{"formula": "unpassivated Pt(111) surface", "case": "reaction MoCl5 → MoCl4* + Cl* (dissociative adsorption), 1.07 nm² surface cell", "xc": "transition-state theory on rev-vdW-DF2//r²SCAN+rVV10", "remark": "r2SCAN+rVV10 missed its lab check on barriers; its electronic state is in doubt", "log10 of the rate constant in s⁻¹ from the adsorbed state at 100 °C": 10.7, "log10 of the rate constant in s⁻¹ from the adsorbed state at 200 °C": 11.1, "log10 of the rate constant in s⁻¹ from the adsorbed state at 300 °C": 11.4, "log10 of the rate constant in s⁻¹ from the adsorbed state at 400 °C": 11.7}